Simulation summary

1. Zr2Pt9Bi (space group P4/mmm): DFT (r2SCAN) states at the Fermi level 0.32 per eV per atom
2. intermetallic TaV3Mo4 (space group Pmmm): DFT (r2SCAN) (remark: metallic, and in good metals electrons carry most of the heat) electronic thermal conductivity by Wiedemann Franz at 300 K 110 W/(m K), bulk over shear modulus 3.43, longitudinal sound speed 5.73 km/s, transverse sound speed 2.63 km/s, mean sound speed 2.96 km/s, Debye temperature 358 K, minimum lattice thermal conductivity 1.0 W/(m K)
3. intermetallic Ti5NbGa4 (space group P4/mmm): DFT (r2SCAN) interband ε2 (0.5 eV) 47, interband ε2 (0.75 eV) 47, interband ε2 (1 eV) 40, interband ε2 (1.25 eV) 40, interband ε2 (1.5 eV) 32, interband ε2 (2 eV) 23
4. SrYNi2As2 (strontium yttrium nickel arsenide) (space group P-3m1): DFT (r2SCAN) nearest neighbours (Ni–As) 2.34 Å, nearest neighbours (Y–Ni) 3.00 Å, nearest neighbours (Sr–As) 3.23 Å
5. Y2ScVO6 (space group R3): r2SCAN+U mean Bader basin volume (Y) 12.8 Å³, mean Bader basin volume (Sc) 8.2 Å³, mean Bader basin volume (V) 8.0 Å³, mean Bader basin volume (O) 13.5 Å³
6. Rb3AcPu2S6 (space group C2/m): r2SCAN+rVV10 net moment 0.83 μB per atom
7. ZrTaGaC (space group P-6m2): DFT (r2SCAN) shear modulus 106 GPa, Young's modulus 264 GPa, Poisson ratio 0.25, density 9.55 g/cm³, hydrostatic bulk modulus 173 GPa, universal anisotropy index 0.13
8. UB2C (space group R-3m): DFT (r2SCAN) mean Bader charge (U) 1.78 e, mean Bader charge (B) 0.30 e, mean Bader charge (C) -2.37 e
9. ZnCs2P2Se6 (space group P-1): r2SCAN + SOC valence spin splitting 0.00 meV, valence spin splitting coefficient α 0.00 eV Å, conduction spin splitting 0.00 meV, conduction spin splitting coefficient α 0.00 eV Å
10. intermetallic SrRhSn2 (space group Cmcm): DFT (r2SCAN) permittivity at 633 nm (ε1) 0.32, permittivity at 633 nm (ε2) 9.9
11. SmCo2Al8 (space group Pbam): DFT (r2SCAN) shear modulus 77.0 GPa, Young's modulus 188 GPa, Poisson ratio 0.22, density 4.60 g/cm³, hydrostatic bulk modulus 113 GPa, universal anisotropy index 0.10
12. intermetallic Sc4MgRu3 (space group P4/mmm): DFT (r2SCAN) (remark: metallic, and in good metals electrons carry most of the heat) bulk over shear modulus 2.30, longitudinal sound speed 5.52 km/s, transverse sound speed 2.90 km/s, mean sound speed 3.24 km/s, Debye temperature 372 K, minimum lattice thermal conductivity 0.93 W/(m K)